Simulation summary

DFT-LDA gives a two-dimensional structure of alpha-RuI3 [R-3, rhombohedral] (5L) a vacuum work function of 5.45 eV.
HSE predicts that a (11-20)-oriented surface of La6NbO12 (lanthanum niobium oxide) [R-3, rhombohedral] (10.2-Å-thick slab) has a vacuum work function of 4.70 eV.
r²SCAN predicts that a (101)-oriented surface of Ta-Nb-Rh compound Ta4Nb5Rh [P4/mmm, tetragonal] (9.6-Å-thick slab) has a vacuum work function of 3.62 eV.
HSE predicts that a (10-10)-oriented surface of Fe-Co-Ga compound Fe2Co3Ga [P-3m1, trigonal] (3.4-Å-thick slab) has a vacuum work function of 3.98 eV.
r2SCAN+rVV10 predicts that a (0001)-oriented surface of Ni-Ag-Sn compound Ni2AgSn4 [R-3m, rhombohedral] (8.8-Å-thick slab) has a vacuum work function of 4.31 eV.
optB88-vdW predicts that the (101) surface of YSc2Pd3 [P4/mmm] (9.4 Å film) has a vacuum work function of 3.58 eV.
rev-vdW-DF2 gives a (010)-oriented surface of Ir-Ga-Al compound IrGaAl4 [I41/amd, tetragonal] (10.5-Å-thick slab) a vacuum work function of 4.66 eV.
r²SCAN gives a (10-11)-oriented surface of Ta-Cr compound Ta12Cr [R-3m, rhombohedral] (13.8-Å-thick slab) a vacuum work function of 4.14 eV.
TASK predicts that the (110) surface of LiTaCoAl [F-43m] (12.5 Å film) has a vacuum work function of 3.10 eV.
HSE gives a (001)-oriented surface of Ta-Pt compound TaPt2 [Cmcm, orthorhombic] (11.8-Å-thick slab) a vacuum work function of 5.01 eV.
r2SCAN+SOC gives a (10-10)-oriented surface of Hf-Zr-Sn compound HfZrSn [P-62m, hexagonal] (13.3-Å-thick slab) a vacuum work function of 3.87 eV.
GGA-PBEsol predicts that the (110) surface of CaZr4Zn5 [P4/mmm] (4.7 Å film) has a vacuum work function of 3.82 eV.
HSE predicts that a (100) slab of Co-Pt-Ni compound Co3Pt4Ni2 (slab thickness of about 8 Å, indexed in the ordered cell, Pt atoms nearest the surface replaced with Pd) has a vacuum work function of 4.14 eV.
HSE gives a (010)-oriented surface of Nb-Co-Al compound NbCo6Al5 [Cmmm, orthorhombic] (18.3-Å-thick slab) (remark: doubtful) a vacuum work function of 4.66 eV.
OFR2 predicts that a (10-10)-oriented surface of Zr-Ga-Al compound Zr6Ga2Al [P-62m, hexagonal] (19.5-Å-thick slab) has a vacuum work function of 3.63 eV.
r²SCAN predicts that the (110) surface of CoNiCuAl3 [P4mm] (6.1 Å film) (remark: doubtful) has a vacuum work function of 4.79 eV.
r2SCAN+D3(BJ) predicts that a two-dimensional structure of Ta2S (tantalum sulfide) [P4/nmm, tetragonal] (1-layer-thick film) has a vacuum work function of 3.75 eV.
r²SCAN gives a (10-10)-oriented surface of La-Ir-Ni-Sn compound La3IrNi2Sn3 [P-62m, hexagonal] (12.8-Å-thick slab) a vacuum work function of 2.63 eV.
r²SCAN predicts that a (110) slab of Ru-Pt compound RuPt3 (~10 Å thick ({100} of the parent cubic lattice), outermost Pt replaced by Ni) (remark: doubtful) has a vacuum work function of 4.65 eV.
r2SCAN+SOC predicts that a (100)-oriented surface of Hf2RuSi2 (hafnium ruthenium silicide) [P4/mbm, tetragonal] (12.5-Å-thick slab) has a vacuum work function of 4.18 eV.
HSE predicts that a (110)-oriented surface of Ti-Au-Al compound TiAu2Al [Fm-3m, cubic] (9.0-Å-thick slab) has a vacuum work function of 4.64 eV.
r²SCAN predicts that a two-dimensional structure of Ta2CrS5Se [Cm, monoclinic] (1-layer-thick film) (remark: doubtful) has a vacuum work function of 5.77 eV.
GGA-PBEsol predicts that the MnP-type FeAs (001) surface [Pnma, orthorhombic] (8.9-Å-thick slab) (remark: not the ground state; doubtful) has a vacuum work function of 4.88 eV.
HSE predicts that a (11-20)-oriented surface of Pd-Au-Bi compound PdAuBi6 [R-3, rhombohedral] (10.5-Å-thick slab) has a vacuum work function of 4.07 eV.
GGA-PBEsol predicts that a (100)-oriented surface of ZrPt2Si2 (zirconium platinum silicide) [P4/nmm, tetragonal] (5.8-Å-thick slab) has a vacuum work function of 4.73 eV.
HSE gives a (001) slab of La-Ru-In compound LaRuIn4 (slab thickness of about 15 Å, indexed in the ordered cell, In atoms nearest the surface replaced with Ga) a vacuum work function of 3.21 eV.
r²SCAN gives the RhTeS2 (11-20) surface [R-3m, rhombohedral] (8.8-Å-thick slab) a vacuum work function of 4.89 eV.
AM05 gives a (11-20)-oriented surface of Ni-Au-In-Bi compound Ni3AuInBi [P3m1, trigonal] (4.4-Å-thick slab) a vacuum work function of 4.14 eV.
BEEF-vdW gives the (10-11) surface of Ta6Ru7 [R-3m] (13.1 Å film) a vacuum work function of 4.35 eV.
optPBE-vdW gives the (010) surface of CuSn2As3 [Cc] (18.7 Å film) a vacuum work function of 4.69 eV.
HISS predicts that a (101)-oriented surface of V-W-Al compound V3W2Al [P4/mmm, tetragonal] (11.7-Å-thick slab) has a vacuum work function of 3.73 eV.
GGA-PBEsol predicts that the Co (111) surface [Fm-3m, cubic] (10.0-Å-thick slab) has a vacuum work function of 5.17 eV. Experimentally, Co (fcc, Fm-3m) has a work function of 5 eV.